Simulation summary

Ru2WO7 [P21/c] was studied in r²SCAN+rVV10, where its max. atomic moment equals 0.93 μ_B and its Js equals 0.00 T.
Within DFT (r2SCAN), Ba2LaTi3H3O6 [P63/mmc] is found to have a max. atomic moment of 0.52 μ_B, a Js of 0.00 T, a spin polarization ratio at the Fermi energy (absolute value) of 0.00 % and an E(lowest non-FM order) − E(FM) of -6 meV per magnetic atom.
Within DFT (r2SCAN), potassium sodium vanadium oxide (KNa₂VO₄) [No. 121] is found to have a volume per atom of 15 Å³ per atom.
Within r²SCAN+rVV10, intermetallic Y₂Rh₃AuHg₂ (001) [No. 47] is found to have a γ_surf of 1.6 J m-2.
Within r²SCAN+rVV10, Ge₃As₂Se₃ [No. 166] (NM calculation) is found to have a mass per unit volume of 5.45 g/cm^3, a cohesive energy Ec of 3.48 eV atom⁻¹ and a density of states at the Fermi level of 0.035 per eV per atom.
iron gallium telluride (Fe₂Ga₂Te₅) [No. 59] was studied in r²SCAN+rVV10, where its mass per unit volume equals 5.62 g/cm^3, its cohesive energy Ec equals 3.34 eV atom⁻¹ and its density of states at the Fermi level equals 0.504 per eV per atom.
The (10-10) surface of GdCo [P63/mmc] was studied in DFT (r2SCAN), where its work function Φ equals 2.4 eV.
barium niobium molybdenum oxide (Ba₃Nb₂Mo₂O₁₂) [No. 43] was studied in DFT (r2SCAN), where its net magnetic moment μ equals 0.0 μB/atom.